Calculated properties

NaBe4P3 (R-3m, No. 166), in the NaBe4As3 lattice by HSE06 → computed E_gap 1.52 eV